Computed values

* LaGdO₃ [P2/c, No. 13]: PBEsol ⟨d⟩ from the Gd site to its 6 NNs 2.352 Å